First-principles data

silicon (111) terminated atop every surface silicon atom by hydrogen, with 7.8 hydrogen per nm² exchanged for fluorine, one impact of a neutral 25 eV Ar atom, incident along the normal, on a line that passes 1.72 Å from F 1.6 Å above the top and 1.72 Å from Si at the top, slab at 0 K; r2SCAN molecular dynamics (remark: one trajectory, not a mean); r_min(projectile–F) over the trajectory 1.96 angstrom; r_min(projectile–Si) over the trajectory 1.61 angstrom; maximum E_recoil over all Si atoms of the slab 7.77 eV; maximum E_recoil over all F atoms of the slab 2.04 eV